## orthorhombic nickel monosilicide (NiSi) in Pnma, N diffusing interstitially
r2SCAN+rVV10 on rescaled r2SCAN geometries results
remark: not checked against measurements; one hop wasn't confirmed by a DFT saddle, so a barrier may be higher; reaching this path from the most stable site may cost more
[100] migration barrier ΔE_mig without zero-point vibrational energy (ZPVE): 0.91 eV
E_m along [100] (incl. r2SCAN ZPE): 0.89 eV